Calculated properties

According to PET-OMat-S (machine-learned potential), LaCoSi3(100) surface (I4mm, tetragonal) (8.3 Å film) has a surface energy of 1.2 J/m2.
According to HSE12, the (100) surface of Ga4AlP4As (I-4m2) (5.8 Å film) (remark: doubtful: it includes the strain energy of another functional's geometry) has a surface energy of 0.9 J/m2.
According to SevenNet-0+D3(BJ) (machine-learned potential), BaGd2PdO5(101) surface (P4/mbm, tetragonal) (8.7 Å film) has a surface energy of 1.3 J/m2.
According to BEEF-vdW, Rh2In9(001) surface (P21/c, monoclinic) (14.5 Å film) (remark: doubtful: it includes the strain energy of another functional's geometry) has a surface energy of 0.6 J/m2.
According to MACE-MPA-0 (machine-learned potential), Y2CoZn(110) surface (Fm-3m, cubic) (4.8 Å film) has a surface energy of 0.8 J/m2.
At the r²SCAN+D3(BJ) level, zinc oxide(001) surface (Pnma, orthorhombic) (7.8 Å film) shows a surface energy of 0.8 J/m2.
According to r2SCAN, the (110) surface of Rh2CoAl3 (P4/mmm) (8.3 Å film) (remark: doubtful) has a surface energy of 2.1 J/m2.
At the HISS+SOC level, FrCuO(100) surface (Cmcm, orthorhombic) (9.1 Å film) (remark: doubtful: it includes the strain energy of another functional's geometry) shows a surface energy of 0.2 J/m2.
According to PBEsol, Y4SiSe3(100) surface (I4/mmm, tetragonal) (5.7 Å film) has a surface energy of 0.7 J/m2.
At the BEEF-vdW level, MgZr5Zn4(101) surface (P4/mmm, tetragonal) (13.0 Å film) (remark: doubtful: it includes the strain energy of another functional's geometry) shows a surface energy of 1.7 J/m2.
At the r2SCAN level, ScZr2Zn5(100) surface (I4/mmm, tetragonal) (4.4 Å film) shows a surface energy of 1.5 J/m2.
At the PET-OMAD-S+D3(BJ) (machine-learned potential) level, Al2BP2As(100) surface (I-4m2, tetragonal) (9.1 Å film) shows a surface energy of 1.2 J/m2.
At the HSE06 level, Ta3Te4(0001) surface (P63/m, hexagonal) (3.6 Å film) (remark: doubtful: it includes the strain energy of another functional's geometry) shows a surface energy of 0.5 J/m2.
According to PBEsol, the (100) surface of Ga3Al2As2Sb3 (I-4m2) (6.3 Å film) (remark: doubtful: the cells may differ in a second way, such as a distortion that only some of them made, so their differences needn't come from the stated change) has a surface energy of 0.7 J/m2.
At the PBEsol level, A-type terbium(III) oxide(0001) surface (5.8 Å film) shows a surface energy of 0.9 J/m2.
According to HSE06, Cu3Si2(0001) surface (R-3m, rhombohedral) (9.8 Å film) (remark: doubtful: it includes the strain energy of another functional's geometry) has a surface energy of 1.6 J/m2.